aminated m-HfO$_2$(001) bearing 3.8 μ-NH$_2$ and 3.8 μ-OH per nm², recoil ejection of H from the surface, outward normal impulse on an outermost hydrogen atom bound to 1 surface nitrogen atom, 1.06 nm² simulation cell at 0 K by PBEsol on r2SCAN geometries (remark: not checked against measurements) → frozen-atom removal energy (to take neutral H far away with every atom frozen) 5.36 eV
Si$_{0.5}$Ge$_{0.5}$(100)-(2×1):H surface (initially one H per dimer atom) with HCl added at a coverage of 3.3 nm⁻², recoil ejection of H from the surface, H bonded to 1 surface Ge atom and 2.10 Å lower than the highest atom, initial velocity along the outward normal, 1.22 nm² supercell, T = 0 K by r2SCAN meta-GGA (remark: not checked against measurements) → frozen-atom removal energy (to take neutral H far away with every atom frozen) 3.18 eV
surface obtained by adding 6.8 HCl units per nm² to clean Si(100) with p(2×2) dimer buckling, recoil ejection of H from the surface, H bonded to 1 surface Si atom and 1.87 Å lower than the highest atom, initial velocity along the outward normal, 1.18 nm² supercell, T = 0 K by r2SCAN meta-GGA (remark: this method missed its lab check on differences between elements' cohesive energies) → frozen-atom removal energy (to take neutral H far away with every atom frozen) 3.45 eV
pristine Cu(110) after an uptake of 11.2 Br atoms nm⁻², recoil ejection of Br from the surface, Br atom 2.79 Å below the topmost atom, with 4 Br-Cu bonds to the surface, recoil along the outward surface normal, 0.72 nm² cell, 0 K by r2SCAN+rVV10 on r2SCAN geometries (remark: the same calculation in r2SCAN missed its lab check on differences between elements' cohesive energies) → frozen-atom removal energy (to take neutral Br far away with every atom frozen) 3.64 eV
initially bare MgO(100), with O replaced by 2 F at 11.4 per nm², recoil ejection of MgF4 from the surface, outward-normal kick to the whole MgF$_4$ group incl. shared ligands, 1 Mg-F and 7 F-Mg bonds to the surface, Mg 0.45 Å below the highest atom, 1.41 nm² cell, 0 K by RPBE on r2SCAN geometries (remark: not checked against measurements; may be of another electronic state than r2SCAN's) → frozen-atom removal energy (to take neutral MgF4 far away with every atom frozen) 15.98 eV
pristine Al(111) after an uptake of 1.2 Cl atoms nm⁻², recoil ejection of AlCl from the surface, kick along the outward normal to the group fragment of 1 Al and 1 Cl as a whole, which has 6 Al-Al bonds to the surface and whose Al lies 2.18 Å below the highest atom, 0.83 nm² cell at 0 K by r2SCAN meta-GGA (remark: this method missed its lab check on differences between elements' cohesive energies) → frozen-atom removal energy (to take neutral fragment of 1 Al and 1 Cl far away with every atom frozen) 2.43 eV